First-principles data

Sr2RuIO6 (R-3) by r2SCAN+rVV10 (remark: the magnetic order is undecided) => magnetic moment per atom 0.1 Bohr magnetons per atom
monoclinic Cd1 Mg1 Si1 (Pm) by r2SCAN => heat of formation 0.0 eV atom⁻¹
Ag2ScCl7 (C2/m) by r2SCAN+rVV10 => density 3.44 g/cm^3, E$_{compound}$ − E$_{competing}$ phases 13 meV atom⁻¹, cohesive energy per atom 3.31 eV atom⁻¹
Nb4VN5 (P63/mmc) by r2SCAN => shear modulus G 223 GPa, Young's modulus 542 GPa
Ag2AlSn3Ge3 (Imma) by r2SCAN => density 6.00 g/cm^3, E$_{compound}$ − E$_{competing}$ phases 241 meV atom⁻¹, cohesive energy per atom 3.19 eV atom⁻¹, D(E$_{F}$) 0.29 per eV per atom
trigonal Co1 F6 Sb1 (P$\bar{3}$) by r2SCAN+U+rVV10 (remark: the magnetic order is undecided) => maximum local magnetic moment 2.65 μB, magnetization 0.00 T, lowest energy among non-FM spin configurations, referenced to FM -1 meV per magnetic atom
trigonal C1 Sn2 (P$\bar{3}$m1) by r2SCAN (remark: the magnetic order is undecided) => magnetic moment per atom 0.0 Bohr magnetons per atom
rhombohedral Hf1 N1 (R$\bar{3}$m) by r2SCAN => heat of formation -1.9 eV atom⁻¹ [measured: Hf1 N1 (Fm-3m): formation enthalpy = -373.6 kJ/mol (298.15 K)]
cubic Bi2 Mg9 Te6 (I2$_{1}$3) by HSE06 => calculated bandgap 2.0 eV
triclinic Cr1 Cs4 F1 K4 N9 O5 (P1) by r2SCAN+rVV10 => density 3.24 g/cm^3, E$_{compound}$ − E$_{competing}$ phases 39 meV atom⁻¹, cohesive energy per atom 4.01 eV atom⁻¹
H2Si2CO3 (R3m) by r2SCAN+rVV10 => V/N 14 Å3/atom
Re3Se4Cl (P-1) by r2SCAN+rVV10 => V/N 22 Å3/atom